Calculations on the (110) surface plane of orthorhombic PdRb₂F₃Cl in Amm2 (8.9 Å thick) with r²SCAN+SOC (remark: doubtful: it includes the strain energy of another functional's geometry) yield a surface formation energy of 0.26 J/m2.
Calculations on the (001) surface plane of tetragonal AlGaHf in P4/nmm (20.9 Å thick) with MACE-MPA-0 (machine-learned potential) yield a surface formation energy of 1.47 J/m2.
Calculations on the (010) surface plane of orthorhombic Ir₂Ti in Cmmm (17.7 Å thick) with optB88-vdW (remark: doubtful: it includes the strain energy of another functional's geometry) yield a surface formation energy of 3.36 J/m2.
With BEEF-vdW, we obtain for the (110) surface plane of tetragonal PtTa in P4/mmm (17.8 Å thick) (remark: doubtful: it includes the strain energy of another functional's geometry) a surface formation energy of 2.57 J/m2.